HfTiO4 (space group I4_1md), +2.25% equibiaxial strain in (001) by PBE → hole effective mass (harmonic mean over directions) 4.370 mₑ
Ni2Cl3Br (space group C2/m), +1% equibiaxial strain in (001) by LDA → hole effective mass (harmonic mean over directions) 1.095 mₑ, maximum site-projected spin moment 1.400 Bohr magnetons
In2O3 (space group P3_121), +1% equibiaxial strain in (11-20) by RPBE (remark: doubtful) → hole effective mass (harmonic mean over directions) 2.048 mₑ
GaAl2P3 (space group I-4m2), +2% equibiaxial strain in (100) by LDA (VWN) → hole effective mass (harmonic mean over directions) 0.287 mₑ
InAl3N4 (space group Cm), +1% uniaxial strain along [001] by PBE+D3(BJ) (remark: doubtful) → hole effective mass (harmonic mean over directions) 0.785 mₑ
BiAlO3 (space group R3m) by PBE → hole effective mass (harmonic mean over directions) 1.406 mₑ
SnGeS3Se (space group P1), +3% biaxial strain in the (001) plane by optB86b-vdW (remark: doubtful) → hole effective mass (harmonic mean over directions) 0.632 mₑ
ScInN2 (space group P4/mmm) by r²SCAN (remark: doubtful) → hole effective mass (harmonic mean over directions) 0.532 mₑ
SnSi4Ge5 (space group I-4) by AM05 → hole effective mass (harmonic mean over directions) 0.123 mₑ
NaY2FeO6 (space group R-3), +3% [0001] uniaxial strain, lateral dimensions fixed by r²SCAN → hole effective mass (harmonic mean over directions) 3.315 mₑ, maximum site-projected spin moment 2.619 Bohr magnetons, energy relative to the unstrained structure 4.918 meV/atom, uniaxial tensile stress (negative in compression) 4.588 GPa
ZrSnS4, nanosheet, +0.5% in-plane biaxial strain by PBEsol (remark: doubtful: the gap is so narrow that the bands may be inverted) → hole effective mass (harmonic mean over directions) 0.325 mₑ
Mg5S2SeTe2 (space group I-4m2) by PBE → hole effective mass (harmonic mean over directions) 0.747 mₑ, Hill-averaged shear modulus GH 15.24 GPa, isotropic Young's modulus in the Voigt–Reuss–Hill (VRH) scheme 40.94 GPa, elastic stiffness coefficient c11 70.94 GPa, elastic stiffness coefficient c12 25.73 GPa